| Crystal | Case | Functional | Remark | Segregation energy at the most favorable segregation site, referenced to the lowest-energy bulk Mo site (negative means segregation is favorable) [eV] |
|---|---|---|---|---|
| H at the Σ19 (116)[1-10] symmetric tilt grain boundary in bcc Mo | 1.63 solute atoms per nm² | PBEsol | the same calculation in r2SCAN missed its lab check | -0.94 |